First-principles data

crystal; case; theory; remark; initial-state O 1s binding energy relative to the average for oxygen in the defect-free film [eV]; ΔEB(O 1s, initial state) with respect to the same site in the defect-free cell [eV]
InGaZnO4 (amorphous, low density, 5.53 g/cm³); "O atom (neighbours Zn at 1.95 Å (which has 4 O), Zn at 1.95 Å (5 O), In at 2.04 Å (5 O); 2.46 Å from the defect) at interstitial H (charge -1; as H on metal; nearest metals In at 1.7 Å, Zn at 2.7 Å, In at 2.7 Å, Zn at 3.9 Å and Ga at 3.9 Å)"; r²SCAN; "not checked against measurements; a learned potential made the glass; usually not the lowest form at this charge; includes a lasting rearrangement of the glass; without the cell's charged background, about 0.2 eV higher per unit of positive charge; with the core hole its sign may differ"; -0.86; -0.71